First-principles data

We ran RPBE on Ta grain boundary diffusion along the Σ9 (221)[1-10] symmetric tilt boundary in fcc Cu (remark: the same calculation in r2SCAN missed its lab check) and found that its ΔE_seg (reference: most stable solute site in bulk Cu, negative = segregation favored) is -0.18 eV.